Simulation summary

Formula; Space group; System; Functional; Result
rhombohedral PbSeTe₄Zn₄; R3m; -; DFT-r2SCAN; formation energy -0.5 eV/atom
trigonal Cd₃Se₂Te; P3m1; +1% biaxial strain parallel to (0001); DFT-r2SCAN; "lattice constant a 4.482 Å; lattice constant c 10.78 Å; density 5.516 g/cm³; mean distance to the nearest neighbour 2.689 Å; shortest distance from Cd to its first shell of neighbours 2.653 Å; longest distance from Cd to its first shell of neighbours 2.837 Å"